Calculated properties

| formula | case | method | remark | result |
|---|---|---|---|---|
| gaseous Sn(C5Me5)2 | - | PBE0-D3(BJ) | - | dipole moment 0.19 D; HOMO energy -5.28 eV; calculated HOMO-LUMO gap 4.57 eV; zero-point energy 1159.4 kJ/mol; standard entropy at 298 K 746 J/(mol K); harmonic wavenumber of the strongest infrared band 3031 cm-1 |
| gaseous Rh(SiH3) | name: (silyl)rhodium | ωB97M-V without VV10//ωB97X-D3(BJ) | - | dipole moment 3.45 D |
| gaseous SbH2(SiH3) | - | PBE0-D3(BJ) | - | dipole moment 0.12 D; HOMO energy -7.24 eV; calculated HOMO-LUMO gap 6.58 eV; zero-point energy 99.2 kJ/mol; standard entropy at 298 K 306 J/(mol K); harmonic wavenumber of the strongest infrared band 863 cm-1 |
| gaseous Ta(OEt)2 | name: diethoxotantalum | ωB97M-V without VV10//ωB97X-D3(BJ) | a ground state's spin is unsure | dipole moment 0.73 D |
| gaseous Si(NMe2)(OiPr)3 | - | PBE0-D3(BJ) | - | dipole moment 0.78 D; HOMO energy -6.32 eV; calculated HOMO-LUMO gap 6.10 eV; zero-point energy 1000.8 kJ/mol; standard entropy at 298 K 641 J/(mol K); harmonic wavenumber of the strongest infrared band 1076 cm-1 |
| gaseous SbCl3(NH2Me) | - | PBE0-D3(BJ) | - | dipole moment 6.48 D; HOMO energy -7.63 eV; calculated HOMO-LUMO gap 6.03 eV; zero-point energy 184.5 kJ/mol; standard entropy at 298 K 436 J/(mol K); harmonic wavenumber of the strongest infrared band 954 cm-1 |
| an isolated pair of neutral Be and Hf atoms | lowest electronic state found, positive if the Hf end is positive | scalar-relativistic r2SCAN | - | dipole moment (0.45 Å apart) 0.78 D; dipole moment (0.5 Å apart) 1.00 D; dipole moment (0.6 Å apart) 1.60 D; dipole moment (0.7 Å apart) 2.26 D; dipole moment (0.8 Å apart) 2.79 D; dipole moment (0.9 Å apart) 3.15 D |
| gaseous Cu(C13H17N2)2 (C13H17N2 has SMILES CCN=C(C)C=C([N-]C)c1ccccc1) | from the crystal with space group P-1, 2 formula units per primitive cell | rev-vdW-DF2 | - | dipole moment 0.44 D; mean Cu-N bond length 1.954 Å |
| gaseous CuCl(C2H4) | name: chloro(ethylene)copper | ωB97M-V without VV10//ωB97X-D3(BJ) | - | dipole moment 6.43 D |
| isolated neutral H–Cs atom pair | lowest electronic state found, positive if the Cs end is positive | scalar-relativistic r2SCAN | - | dipole moment (0.05 Å apart) 0.21 D; dipole moment (0.07 Å apart) 0.06 D; dipole moment (0.1 Å apart) 0.07 D; dipole moment (0.125 Å apart) 0.11 D; dipole moment (0.15 Å apart) 0.09 D; dipole moment (0.2 Å apart) -0.41 D |
| an isolated pair of neutral He and Cd atoms | lowest electronic state found, positive if the Cd end is positive | scalar-relativistic r2SCAN | - | dipole moment (2.2 Å apart) -1.26 D; dipole moment (2.4 Å apart) -0.90 D; dipole moment (2.6 Å apart) -0.63 D; dipole moment (2.8 Å apart) -0.44 D; dipole moment (3 Å apart) -0.30 D; dipole moment (3.25 Å apart) -0.18 D |
| gaseous Cu(allyl) | - | PBE0-D3(BJ) | - | dipole moment 2.16 D; HOMO energy -5.78 eV; calculated HOMO-LUMO gap 3.81 eV; zero-point energy 181.5 kJ/mol; standard entropy at 298 K 314 J/(mol K); harmonic wavenumber of the strongest infrared band 903 cm-1 |
| gaseous TeH(NHMe) | name: hydrido(methylamido)tellurium | ωB97M-V without VV10//ωB97X-D3(BJ) | - | dipole moment 1.16 D |
| gaseous AsCl2(SMe) | name: dichloro(methanethiolato)arsine | ωB97M-V without VV10//ωB97X-D3(BJ) | - | dipole moment 1.24 D |
| gaseous In(C2H5)(CH3)2 | - | ωB97X-D3(BJ) | - | dipole moment 0.13 D |
| gaseous AsH2(OH) | - | PBE0-D3(BJ) | - | dipole moment 1.63 D; HOMO energy -7.93 eV; calculated HOMO-LUMO gap 7.05 eV; zero-point energy 76.5 kJ/mol; standard entropy at 298 K 263 J/(mol K); harmonic wavenumber of the strongest infrared band 2137 cm-1 |
| gaseous SiCl4(NCMe) | NCMe: acetonitrile | PBE0-D3(BJ) | - | dipole moment 3.49 D; HOMO energy -9.41 eV; calculated HOMO-LUMO gap 8.56 eV; zero-point energy 139.9 kJ/mol; standard entropy at 298 K 471 J/(mol K); harmonic wavenumber of the strongest infrared band 611 cm-1 |
| gaseous SiCpF3 | - | PBE0-D3(BJ) | - | dipole moment 2.16 D; HOMO energy -6.97 eV; calculated HOMO-LUMO gap 5.99 eV; zero-point energy 245.0 kJ/mol; standard entropy at 298 K 380 J/(mol K); harmonic wavenumber of the strongest infrared band 964 cm-1 |
| gaseous norbornadiene | name: bicyclo[2.2.1]hepta-2,5-diene | ωB97M-V without VV10//ωB97X-D3(BJ) | - | dipole moment 0.06 D; mean static electronic polarizability 11.1 Å³ |
| gaseous SiH2ClSiCl3 | - | ωB97X-D3(BJ) | - | dipole moment 1.32 D |
| gaseous Al(MeCp)Cl2 | - | ωB97X-D3(BJ) | - | dipole moment 4.40 D |
| gaseous [InH2(OEt)]2 | - | PBE0-D3(BJ) | - | dipole moment 0.04 D; HOMO energy -7.47 eV; calculated HOMO-LUMO gap 6.84 eV; zero-point energy 435.3 kJ/mol; standard entropy at 298 K 498 J/(mol K); harmonic wavenumber of the strongest infrared band 1842 cm-1 |
| isolated neutral Ni–Hf atom pair | lowest electronic state found, positive if the Hf end is positive | scalar-relativistic r2SCAN | - | dipole moment (0.7 Å apart) 4.36 D; dipole moment (0.8 Å apart) 2.62 D; dipole moment (0.9 Å apart) 2.83 D; dipole moment (1 Å apart) 2.89 D; dipole moment (1.1 Å apart) 2.94 D; dipole moment (1.2 Å apart) 3.04 D |
| isolated neutral Hg–Pb atom pair | lowest electronic state found, positive if the Pb end is positive | scalar-relativistic r2SCAN | - | dipole moment (0.45 Å apart) 0.58 D; dipole moment (0.5 Å apart) 0.47 D; dipole moment (0.6 Å apart) 0.99 D; dipole moment (0.7 Å apart) 0.98 D; dipole moment (0.8 Å apart) 1.09 D; dipole moment (0.9 Å apart) 1.21 D |
| gaseous TaCl4(NEt2) | - | PBE0-D3(BJ) | - | dipole moment 4.98 D; HOMO energy -7.91 eV; calculated HOMO-LUMO gap 5.02 eV; zero-point energy 380.0 kJ/mol; standard entropy at 298 K 521 J/(mol K); harmonic wavenumber of the strongest infrared band 354 cm-1 |
| gaseous [MoI4]2 | - | PBE0-D3(BJ) | a ground state's spin is unsure | dipole moment 0.34 D; HOMO energy -6.94 eV; calculated HOMO-LUMO gap 2.68 eV; zero-point energy 16.4 kJ/mol; standard entropy at 298 K 685 J/(mol K); harmonic wavenumber of the strongest infrared band 218 cm-1 |
| gaseous WO(SiH3)F3 | - | ωB97X-D3(BJ) | - | dipole moment 1.28 D |
| gaseous AlCl(OiPr)2 | - | PBE0-D3(BJ) | - | dipole moment 2.19 D; HOMO energy -8.10 eV; calculated HOMO-LUMO gap 7.48 eV; zero-point energy 523.0 kJ/mol; standard entropy at 298 K 484 J/(mol K); harmonic wavenumber of the strongest infrared band 1211 cm-1 |
| isolated neutral Na–P atom pair | lowest electronic state found, positive if the P end is positive | scalar-relativistic r2SCAN | - | dipole moment (0.35 Å apart) 1.71 D; dipole moment (0.4 Å apart) 0.30 D; dipole moment (0.45 Å apart) -0.19 D; dipole moment (0.5 Å apart) -1.27 D; dipole moment (0.6 Å apart) -3.42 D; dipole moment (0.7 Å apart) -4.10 D |
| gaseous C2H5 | name: ethyl radical | ωB97M-V without VV10//ωB97X-D3(BJ) | - | dipole moment 0.32 D |
| gaseous Sn(iPr)(NMe2)3 | - | PBE0-D3(BJ) | - | dipole moment 1.28 D; HOMO energy -5.60 eV; calculated HOMO-LUMO gap 5.30 eV; zero-point energy 886.8 kJ/mol; standard entropy at 298 K 611 J/(mol K); harmonic wavenumber of the strongest infrared band 2944 cm-1 |
| an isolated pair of neutral He and V atoms | lowest electronic state found, positive if the V end is positive | scalar-relativistic r2SCAN | - | dipole moment (1.2 Å apart) 0.24 D; dipole moment (1.3 Å apart) -0.11 D; dipole moment (1.4 Å apart) -0.42 D; dipole moment (1.5 Å apart) -0.68 D; dipole moment (1.6 Å apart) -0.87 D; dipole moment (1.8 Å apart) -1.08 D |